## rhombohedral K₂O₆SnTe (R3, no. 146)
r²SCAN results
V/N: 15 Å³ per atom

## rhombohedral B₂Rh₃Tl (R3m, no. 160)
r2SCAN+rVV10 results
V/N: 13 Å³ per atom

## Al-on-Al(100) growth (substrate temperature 235 K, deposition rate 0.1 ML/s)
PBE hop and exchange barriers with kinetic Monte Carlo results
fraction of atoms that exchange places with seed atoms: 0.0 %

## SrCu2O2 (I41/amd), (001) surface, another cut
r2SCAN+rVV10 results
remark: may be polar
surface energy γ: 1.5 J/m2